First-principles data

At the HSE06 level, a Pb dopant on a Zr site in baddeleyite (ZrO₂) (charge -1, spin 1/2, about C1 symmetry, nucleus: O with 2 Zr at 2.03 to 2.06 Å and 1 Pb at 2.30 Å, 2.3 Å from the atom with the most spin) (remark: this charge is never the stable one) shows a principal component of A(¹⁷O) with the smallest absolute value of -11.6 MHz, a principal component of A(¹⁷O) with the second-largest magnitude of -11.8 MHz, a ¹⁷O HFC principal value Aii (greatest in magnitude) of -41.4 MHz and an A_iso^core(¹⁷O) of 8.07 MHz.
At the HSE06 level, a F dopant on an O site paired with an In dopant on a Hf site in monoclinic HfO₂ (space group P2₁/c) (charge +1, spin 1/2, on the O site with 3 Hf at a mean 2.08 Å, about C1 symmetry, nucleus: O with 2 Hf at 2.14 to 2.26 Å and 1 In at 2.20 Å, with the most spin) shows a principal component of A(¹⁷O) with the smallest absolute value of 75.9 MHz, a principal component of A(¹⁷O) with the second-largest magnitude of 77.1 MHz, a ¹⁷O HFC principal value Aii (greatest in magnitude) of -295 MHz and an A_iso^core(¹⁷O) of 105 MHz.
According to HSE06, vanadium (V, which isn't a vacancy) on Al's site in α-Al2O3 (space group R-3c) (charge 0, spin 1, about C3 symmetry, nucleus: O with 3 Al at 1.84 to 1.97 Å and 1 V at 1.95 Å, 1.95 Å from the atom with the most spin, mean of 3 alike) has a principal component of A(¹⁷O) with the smallest absolute value of 0.77 MHz, a principal component of A(¹⁷O) with the second-largest magnitude of 3.52 MHz, a ¹⁷O HFC principal value Aii (greatest in magnitude) of 5.72 MHz and an A_iso^core(¹⁷O) of 0.67 MHz.
At the HSE06 level, a Sr dopant on a Hf site paired with H in an interstitial position in ordered Hf₀.₅Zr₀.₅O₂ (space group Pc) (polar orthorhombic phase, Hf and Zr in alternate (001) planes, charge 0, spin 1/2, about C1 symmetry, nucleus: O with 1 O at 2.08 Å, 2 Zr at 2.21 to 2.31 Å and 2 Hf at 2.23 to 2.24 Å, 2.08 Å from the atom with the most spin) (remark: this charge is never the stable one) shows a principal component of A(¹⁷O) with the smallest absolute value of -14.6 MHz, a principal component of A(¹⁷O) with the second-largest magnitude of -15.1 MHz, a ¹⁷O HFC principal value Aii (greatest in magnitude) of -192 MHz and an A_iso^core(¹⁷O) of 50.4 MHz.